DFT results

crystal, space group, method, result
KInS2, C2/c, r²SCAN+rVV10, ⟨q_Bader⟩(K) 0.84 e; ⟨q_Bader⟩(In) 1.32 e; ⟨q_Bader⟩(S) -1.08 e
NpLaNa₂O₆, P2₁/c, r²SCAN, formation energy relative to the convex hull 53 meV/atom; cohesive energy (E_coh) 5.52 eV/atom; ρ 5.91 g/cc; formation enthalpy with spin-orbit coupling -2.812 eV/atom